Simulation summary

With EV93, we obtain for KRbTl2O2 in Cm, #8 a directionally averaged hole effective mass (harmonic mean) of 1.813 m0.
With PBEsol, we obtain for Cs2KInI4 in P2/m (remark: doubtful) a directionally averaged hole effective mass (harmonic mean) of 1.097 m0.
Calculations on ordered Zn0.5Hg0.5Se in Cm, #8 with r2SCAN yield a directionally averaged hole effective mass (harmonic mean) of 0.137 m0, a highest zone-center phonon frequency of the computed cell of 206.1 cm^-1 and a mixing energy relative to ZnSe and HgSe in the P63mc structure of 21.66 meV/atom.
With PBEsol, we obtain for Ir2Bi2SeS in P21, #4 (remark: doubtful) a directionally averaged hole effective mass (harmonic mean) of 0.343 m0.
With SCAN+rVV10, we obtain for Hf2ZrTiS4Se4 in P1, #1 a directionally averaged hole effective mass (harmonic mean) of 0.278 m0.
Calculations on BaNbSbO6 in Cm, #8 with mBEEF (remark: doubtful) yield a directionally averaged hole effective mass (harmonic mean) of 3.860 m0.
Calculations on CSi9 in I-4, #82 with TASK yield a directionally averaged hole effective mass (harmonic mean) of 0.325 m0.
With PBEsol, we obtain for Cu3VS3Se in R3m a directionally averaged hole effective mass (harmonic mean) of 0.630 m0, a VRH shear modulus G of 27.50 GPa, a polycrystalline Young's modulus (Hill) of 69.17 GPa, an elastic constant C11 of 81.15 GPa and an elastic constant C12 of 27.03 GPa.
With r2SCAN, we obtain for Cu2CdGeSe3S in P1, #1 (remark: doubtful: the gap is so narrow that the bands may be inverted) a directionally averaged hole effective mass (harmonic mean) of 0.212 m0.
With PBEsol, we obtain for AgCuMgSiSe4 in I-4 a directionally averaged hole effective mass (harmonic mean) of 0.281 m0, a VRH shear modulus G of 19.04 GPa, a polycrystalline Young's modulus (Hill) of 51.84 GPa, an elastic constant C11 of 80.90 GPa and an elastic constant C12 of 57.20 GPa.
Calculations on KZrNO5 in C2/c, #15 with r2SCAN (remark: doubtful) yield a directionally averaged hole effective mass (harmonic mean) of 2.287 m0.
With PBEsol, we obtain for Sc4GaB3O12 in P-1, #2 (remark: doubtful) a directionally averaged hole effective mass (harmonic mean) of 2.389 m0.